SnO2 [P6222] / r2SCAN+D3(BJ) / electron effective mass m* 0.37 m₀; vs experiment: SnO2 (rutile, P42/mnm): electron mass = 0.24 m_e
beta-Si3N4, +0.5% biaxial strain in the (0001) plane / TPSS / computed band gap 4.52 eV; vs experiment: unstrained Si3N4 (amorphous): band gap = 5.0 eV (298 K)